Computed values

According to r2SCAN+rVV10, Pb7Sb2F20 in C2/m has a lowest optical vibration at Γ of 23 cm⁻¹, a highest vibration at Γ, with the longitudinal shift of 534 cm⁻¹ and a static permittivity across the layers of 21.04. At the optB86b-vdW level, tetragonal ZrAsTe in P4/nmm shows a volume of 23.3 Å³/atom. At the HSE level, trigonal thulium gold telluride TmAuTe2 in P-3m1 (remark: 4f levels left out) shows a calculated band gap of 0.50 eV. According to r²SCAN, trigonal Cu2SCl in P-3m1 has a contrast of the reflectance between polarisations at 555 nm of 7 points. According to r²SCAN, Si2B3O6N in R32 has a bulk modulus of 34 GPa. According to r2SCAN+rVV10, rhombohedral Na6Tl(N3)7 in R-3 has a net magnetic moment of 0.00 μB/atom. According to r2SCAN+rVV10, orthorhombic Sn3TeSe2 in Pnma (temperature: 300) has a lattice thermal conductivity along c at 300 K by the Boltzmann equation in r2SCAN of 0.84 W/(m K). At the linear response in r2SCAN level, tetragonal Mo-Re compound MoRe in P4_2/mmc shows an electron-phonon coupling λ of 1.38. According to Boltzmann equation in r2SCAN, CuBe2AlO4 in P-3m1 (temperature: 300) has a mean lattice thermal conductivity at 300 K by the Boltzmann equation in r2SCAN of 88.41 W/(m K), a lattice thermal conductivity in its worst direction at 300 K by the Boltzmann equation in r2SCAN of 56.56 W/(m K), a ratio of the best direction's lattice thermal conductivity to the worst's at 300 K by the Boltzmann equation in r2SCAN of 1.84, a mean width of the phonons, as a share of their frequency, at 300 K by the Boltzmann equation in r2SCAN of 0.47 % and a share of the lattice thermal conductivity that is tunnelling between modes at 300 K by the Boltzmann equation in r2SCAN of 0.43 %. At the r²SCAN level, the (210) B2 IrAl surface shows a surface energy of 2.38 J/m2. According to HSE, monoclinic thallium barium fluoride TlBa2F7 in P2_1/c has a calculated least direct gap of 5.73 eV. According to Eliashberg theory (on r2SCAN's linear response, with PBEsol's spin-orbit correction), ScGe3Te6 in P312 (spin-orbit: if heavy) has a coherence length without defects in r2SCAN, with any correction for spin-orbit coupling of 124 nm and a product of λ and the phonons' mean square energy in r2SCAN, with any correction for spin-orbit coupling of 107 meV².